DFT results

- BaCo3Cu2 in #191: DFT-HSE06 K0 65 GPa
- ordered In0.4Ga0.6As0.2Sb0.8 in #160: PET-OMat-S (machine-learned potential) K0 42 GPa
- CuIn3P2Te2 in P-4m2: DFT (LDA) K0 63 GPa
- Cr3Ti2W in #123: DFT-PBEsol K0 186 GPa
- CuPd2Sn3 in #167: DFT-r2SCAN K0 109 GPa
- Ti2InGa in P4/mmm: DFT-PBEsol K0 117 GPa
- CoPt3 in #65: EAM (force field) K0 280 GPa
- C2N2Nb3V in #156: DFT-r2SCAN K0 300 GPa
- ordered Hg0.2Cd0.8Se0.4Te0.6 in #160: Stillinger-Weber (force field) K0 46 GPa
- BiRb2S4Y in #10: DFT-r2SCAN K0 44 GPa
- K2O6TaZr in #225: DFT-HSE06 K0 172 GPa
- Ag2C3S3 in #2: PET-OMAD-S (machine-learned potential) K0 33 GPa